Simulation summary

Compound, Theory, Result
adsorbed Al(C2H5)F on the Al-terminated γ-TiAl(110) surface, rev-vdW-DF2, "shortest interfacial Al–Ti bond, adsorbate Al to surface Ti 2.68 Å; minimum Al-Al bond length between adsorbate and surface 2.75 Å; shortest interfacial F–Al bond, adsorbate F to surface Al 1.86 Å; r(Al–C) within the adsorbate 1.98 Å; d_max(C-H) within the adsorbate 1.11 Å; d(C–C) in the adsorbate 1.53 Å"
Al(CH3CH(CH2)CH3)F2 adsorbed on Al-terminated Al3Ti(110), rev-vdW-DF2, "shortest interfacial Al–Ti bond, adsorbate Al to surface Ti 2.85 Å; minimum Al-Al bond length between adsorbate and surface 2.85 Å; shortest interfacial F–Al bond, adsorbate F to surface Al 1.88 Å; r(Al–C) within the adsorbate 1.98 Å; longest C–C bond in the adsorbed species 1.54 Å; r(Al–F) within the adsorbate 1.87 Å"